First-principles data

N on Si's site near the interface of nitrided SiO2 on Si(001), Si side of interface 1, d = 4.2 Å by TASK (remark: one site in one model; shallow levels aren't counted) -> energetically favored charge state with E_F at the VBM of silicon 0.00 e, stable defect charge at the n-type limit of the Si gap (E_F = E_CBM) -1 e